Computed values

Q: What does HSE06 + spin-orbit coupling give for p-type conduction in iron ruthenium phosphide FeRuP₄ (space group P2/m)?
A: The thermopower S with 1e+18 carriers/cm³ at 600 K is 609 μV K⁻¹, the thermopower S with 1e+19 carriers/cm³ at 600 K is 412 μV K⁻¹, the thermopower S with 1e+20 carriers/cm³ at 600 K is 230 μV K⁻¹ and the thermopower S with 1e+21 carriers/cm³ at 600 K is 105 μV K⁻¹.